GGA-PBE run on ZnMgSe₂ in P6₃mc, Cu_{Mg}, under +1.2% of biaxial strain in the (0001) plane (on the ordered crystal's own axes), 1 in 8 finished: substitution energy E_sub = 2.87 eV
SevenNet-0+D3(BJ) (machine-learned potential) run on montroydite (mercury(II) oxide), Cl_{O}, 1 in 16 finished: substitution energy E_sub = 0.40 eV
PET-OMat-S (machine-learned potential) run on Sn₃SSe₅, P_{Se} (site 4 of 5) in a sheet, 1 in 15 finished: substitution energy E_sub = 1.61 eV
GGA-PBEsol run on In5BN6 in P31m, Sn substituting for In (site 2 of 2), 1 in 15 (remark: doubtful: it includes the strain energy of another functional's geometry) finished: substitution energy E_sub = 0.52 eV
MACE-MPA-0 (machine-learned potential) run on SnCoTh in P6̄2m, In_{Sn}, 1 in 9 finished: substitution energy E_sub = 0.49 eV
LDA run on MoWSSe₃ in P3m1, Te_{Se} (site 1 of 3), 1 in 12 (remark: doubtful: it includes the strain energy of another functional's geometry) finished: substitution energy E_sub = 0.82 eV
LDA run on NbTi₂N₃ in I4/mmm, W_{Nb}, 1 in 5 (remark: doubtful: it includes the strain energy of another functional's geometry) finished: substitution energy E_sub = 2.06 eV
WC run on TlNaO₂ in R3̄m, N_{O}, 1 in 14 (remark: doubtful: it includes the strain energy of another functional's geometry) finished: substitution energy E_sub = 4.31 eV
r²SCAN run on Ga₄Te₃Se in P3m1, S_{Se}, 1 in 4 (remark: doubtful: it includes the strain energy of another functional's geometry) finished: substitution energy E_sub = 0.04 eV
optB88-vdW run on sinoite (disilicon dinitride oxide), C_{N}, 1 in 12 (remark: doubtful: it includes the strain energy of another functional's geometry) finished: substitution energy E_sub = 3.94 eV
GGA-PBEsol run on Si (silicon) in P1̄, Sn_{Si} (site 2 of 4), 1 in 32 (remark: doubtful: it includes the strain energy of another functional's geometry) finished: substitution energy E_sub = 0.31 eV
GGA-PBE run on AgCuNiAl in F-43m, In substituting for Al, 1 in 8 finished: substitution energy E_sub = 0.87 eV
PET-MAD-S 1.6+D3(BJ) (machine-learned potential) run on zinc-blende gallium antimonide in F4̄3m, Mg_{Ga}, 1 in 16 finished: substitution energy E_sub = 0.11 eV
LDA run on SiGe in Pmm2, Sb_{Ge} (site 3 of 4), 1 in 12 finished: substitution energy E_sub = 0.89 eV
GGA-PBE run on Bi₂Sb₄Se₆Te₃, S_{Se} (next to 3 Sb) in a sheet, 1 in 12 finished: substitution energy E_sub = 0.14 eV
PET-MAD-S 1.6 (machine-learned potential) run on Zr₂N₂S in C2/m, As_{S}, under +2.4% of biaxial strain in the (11-20) plane, 1 in 7 finished: substitution energy E_sub = 2.60 eV
PET-OMAD-S (machine-learned potential) run on ZnCdSe₂ in P4̄m2, Mg_{Zn}, 1 in 8 finished: substitution energy E_sub = -1.10 eV
GGA-PBE run on InAl3P2As2 in Pm, Si substituting for P (next to 3 Al and 1 In), under +2.4% of biaxial strain in the (001) plane ({0001} on the underlying hexagonal axes), 1 in 8 finished: substitution energy E_sub = 1.96 eV
GGA-PBEsol run on AlGa₃N₄ in P3m1, Se_{N} (site 1 of 4), 1 in 16 finished: substitution energy E_sub = 4.12 eV
AM05 run on SnGeTe₂ in Cm, Al_{Sn}, 1 in 9 (remark: doubtful: it includes the strain energy of another functional's geometry) finished: substitution energy E_sub = 0.50 eV
GGA-PBE run on CaFCl in P6₃/mmc, La_{Ca}, 1 in 8 (remark: doubtful: it includes the strain energy of another functional's geometry) finished: substitution energy E_sub = 1.72 eV
GGA-PBE run on rhombohedral potassium niobate in R3m, Ti_{Nb}, 1 in 7 (remark: doubtful) finished: substitution energy E_sub = 1.55 eV
MACE-MPA-0 (machine-learned potential) run on InKTe₂ in I4/mcm, Zn_{In}, 1 in 8 finished: substitution energy E_sub = 0.65 eV
GGA-PBEsol run on α-silicon nitride, O_{N} (site 1 of 4), 1 in 16 finished: substitution energy E_sub = 0.86 eV